Formula & Space group & System & Theory & Work function φ [eV] \\
\hline
NiCd3 & Pm-3m & (111) surface, 4.7 Å film & PBEsol & 4.27 \\
Ti$_{2}$InN(11$\bar{2}$0) slab & R$\bar{3}$m & 9.2 Å film & HSE06 & 3.57 \\
MnP-type VS(010) slab & - & 9.5 Å film & r²SCAN & 4.24 \\
Sc$_{2}$SbS(11$\bar{2}$0) slab & R3m & 7.4 Å film & r²SCAN & 3.89 \\